DFT results

We ran HSE06 on Ta₃WCo₂ (Fmm2) (-1.5% (001) biaxial strain) and found that its calculated band gap is 0.00 eV.

When ordered Cs₂Se₀.₅Te₀.₅ (P4/mmm) is calculated with evGW@r2SCAN, the calculated band gap is 3.73 eV.